DFT results

1. Hf2Zr7TiZn10 (I4mm): HSE06 (remark: doubtful: it includes the strain energy of another functional's geometry) ΔE_mix vs. P4/mmm HfZr4Zn5 and P4/mmm HfTi4Zn5 5.135 meV per atom